DFT results

We ran r2SCAN+SOC on C12H10N6 [P-1] and found that its spin splitting of the valence band is 0.00 meV, its valence-band spin-splitting strength α_v is 0.00 eV Å, its conduction-band spin splitting is 0.00 meV and its spin-splitting coefficient α_CB is 0.00 eV Å.

We ran r2SCAN+SOC on Cs3ReH8 [I-42m] and found that its spin splitting of the valence band is 0.00 meV and its conduction-band spin splitting is 0.00 meV.

When rhombohedral CH3O3PPb [R-3] is calculated with r2SCAN+SOC, the spin splitting of the valence band is 0.00 meV, the valence-band spin-splitting strength α_v is 0.00 eV Å, the conduction-band spin splitting is 0.00 meV and the spin-splitting coefficient α_CB is 0.00 eV Å.

When Ti2O(PO4)2 [C2/m] is calculated with r2SCAN+SOC, the spin splitting of the valence band is 0.00 meV, the valence-band spin-splitting strength α_v is 0.00 eV Å, the conduction-band spin splitting is 0.00 meV and the spin-splitting coefficient α_CB is 0.00 eV Å.